Formula; Symmetry; Functional; Hole mass (harmonic mean over directions) [m_e]
Ca2GeO4; Ama2; LDA; 1.125